Calculated properties

| compound | system | method | remark | mean static electronic polarizability ⟨α⟩ [Å3] |
|---|---|---|---|---|
| gaseous AsCl2(OEt) | name: dichloro(ethoxy)arsine | ωB97M-V without VV10//ωB97X-D3(BJ) | not checked against measurements | 13.2 |